Task: estimate the HSE06 result for the (001) MgZnSn2As4 surface (space group I-4) (terminated by half a plane of As, with MgSn beneath, from the bulk band edges).
Answer: ionization energy 5.4 eV

Task: estimate the r2SCAN result for the (101) GdZnAsO surface (space group P4/nmm) (As-terminated, with ZnO beneath, from the bulk band edges).
Answer: ionization energy 4.8 eV